| compound | space group | system | theory | result |
|---|---|---|---|---|
| alpha-GeS | - | +1.8% shear strain between [010] and [001] | rev-vdW-DF2 | CBM effective mass 0.26 m_0 |
| Ba2IrO6 | Fm-3m | +4.5% biaxial strain in the (110) plane | PBEsol | average DOS within approximately ±0.2 eV of the Fermi level 0.616 states/eV per atom; strain-induced change in total energy 17.16 meV/atom; mean in-plane stress σ∥ (positive = tensile) 3.938 GPa |